r2SCAN+rVV10 run on TlMgPuBr₆ (thallium magnesium plutonium bromide) in P3̄1c finished: sizes of spin moments (with spin-orbit coupling, Pu) = 4.64 μB, net spin moment (with spin-orbit coupling) = 4.86 μB per formula unit
r2SCAN run on Na₂MgSi (sodium magnesium silicide) in P6₃/mmc finished: energy above hull = 5 meV/atom, cohesive energy = 2.22 eV/atom, density = 1.74 g/cm³
r2SCAN run on SrAlSi (strontium aluminum silicide) in P6₃/mmc finished: formation energy = -0.5 eV per atom
r2SCAN+rVV10 run on CsTl₂Sb₂Cl₉ in P3̄m1 finished: nearest neighbours (Sb–Cl) = 2.51 Å, nearest neighbours (Tl–Cl) = 3.39 Å, nearest neighbours (Cs–Cl) = 3.68 Å
r2SCAN+rVV10 run on KCu₂TcBr₈ (potassium copper technetium bromide) in P1̄ finished: mean electron effective mass = 7.30 electron masses
r2SCAN run on LiMgPtSb (lithium magnesium platinum antimonide) in F4̄3m finished: nearest neighbours (Li–Mg) = 2.81 Å, nearest neighbours (Li–Sb) = 2.81 Å, nearest neighbours (Mg–Pt) = 2.81 Å
r2SCAN run on Sc-Mg-Rh-Ga compound ScMgRhGa in F4̄3m finished: bulk modulus = 105 GPa
r2SCAN run on TlBiF6 in P-31c finished: calculated least direct gap = 3.19 eV, calculated band gap with spin-orbit coupling = 2.83 eV
r2SCAN run on Ti-Ir-Pt compound Ti₂Ir₃Pt₃ in Pmmm finished: absorption of a small sphere in water (400 to 700 nm) = 5.7 μm²/μm³, absorption of a small sphere in water (700 to 1350 nm) = 2.7 μm²/μm³
r2SCAN+rVV10 run on Ti₂PTe₂ in R3̄m finished: field gradient Vzz (Te) = -13.4 ×10²¹ V/m², field gradient's asymmetry (Te) = 0.00
HSE06 run on (C4N2S6F4)(AsF6)2 in P-1 finished: calculated band gap = 1.2 eV
r2SCAN run on Li₂Y₂PaS₆ (lithium yttrium protactinium sulfide) in C2/m finished: sizes of spin moments (with spin-orbit coupling, Pa) = 0.81 μB, net spin moment (with spin-orbit coupling) = 0.93 μB per formula unit